Calculated properties

Compound & Space group & System & Theory & Volume [Å³/atom] \\
\hline
Cs$_{2}$PbCl$_{2}$At$_{2}$ & #139 & at 6 GPa & HSE12s & 36.3 \\